Computed values

When a vacancy of Ge next to interstitial O in diamond-cubic Ge (Fd-3m) (net spin 0 μB at charge 0 and 1 μB at charge -1) is calculated with r2SCAN meta-GGA (remark: depends on the cell's size; such values missed their lab check), the emission bandwidth at 0 K for electron capture by a center of charge 0 is 0.07 eV and the luminescence band width at 0 K for capture of a hole by the defect with charge -1 is 0.05 eV.
We ran r2SCAN meta-GGA on the 180° domain wall on (11-20) in R3c LiNbO3 (the Y wall, at -3% biaxial strain across the polar axis) (remark: not checked against measurements; the path didn't fully converge) and found that its ΔE‡ for a one-step displacement of the whole domain wall, per wall area is 54.8 mJ/m².